Calculated properties

| crystal | method | remark | n (λ = 633 nm) |
|---|---|---|---|
| amorphous Zn0.56In0.44O1.22 | r2SCAN with HSE06's shift | a learned potential made the glass | 2.165 |